First-principles data

Q: What does r²SCAN give for Y4GeCSb (Cmcm, #63)?
A: The interband ε2 (3 eV) is 12 and the interband ε2 (5 eV) is 8.4.

Q: What does r2SCAN+rVV10 shifted to the HSE06 gap give for (B2H4Br2)(H2) (P-1, #2)?
A: The refractive index at 589 nm (at 23° from a) is 1.56, the refractive index at 589 nm (at 36° from c) is 1.59 and the refractive index at 589 nm (at 52° from b) is 1.81.

Q: What does r²SCAN give for Y2Sc2Ge2C (I4/mmm, #139)?
A: The permittivity at 633 nm (ε1) is 9.1 and the permittivity at 633 nm (ε2) is 19.

Q: What does r²SCAN give for NbVNiIr (Pmmm, #47)?
A: The width of hyperbolic range is 0.00 eV and the mean interband ε2 from 800 to 2500 nm is 49.